First-principles data

crystal & space group & case & functional & E$_f$ [eV] \\
\hline
monoclinic ordered CdS$_{0.5}$Se$_{0.5}$ & Cm & S$_\text{i}^{0}$ defect, 36-atom host supercell, chemical potentials taken from the elemental phases & SevenNet-0 (machine-learned potential) & 0.99 \\